Simulation summary

LaCuOSe [P4/nmm]; DFT (PBEsol) (remark: without LO-TO splitting); top optical phonon 437 cm⁻¹